DFT results

r²SCAN-D4//ωB97X-D3(BJ) gives gaseous TiCp⁻ (triplet, anion of: (cyclopentadienyl)titanium) (remark: a ground state's spin is unsure; an electronic state is unsure) a relative electronic energy of the quintet state (triplet = 0) of -0.15 eV.

r²SCAN-D4//ωB97X-D3(BJ) gives gaseous OsS2 (name: osmium disulfide) a relative electronic energy of the quintet state (triplet = 0) of 0.48 eV.